{"compound": "amorphous InGaZnO_x (In/Ga/Zn molar ratio 2/3/1)", "system": "O atom (bonded to 2 In, 1 Ga and 1 Zn at 1.83 to 2.46 Å), melt-quench model no. 1, without defects", "method": "r²SCAN with semicore states", "remark": "such values missed their lab check; a learned potential made the glass; the sign means little, as η is near 1", "¹⁷O quadrupolar coupling constant C_Q [MHz]": 3.25}
{"compound": "low-density non-crystalline InGaZnO4 (mass density 5.53 g/cm³)", "system": "O atom (bonded to 2 In and 1 Ga; 3.84 Å from the defect) at an O vacancy (charge 0; the missing O was bonded to 4 In; nearest metals In at 2.0 Å, In at 2.1 Å, In at 2.5 Å, In at 2.5 Å and Ga at 3.5 Å)", "method": "LAK on r²SCAN geometries", "remark": "such values missed their lab check; a learned potential made the glass", "¹⁷O quadrupolar coupling constant C_Q [MHz]": 4.91}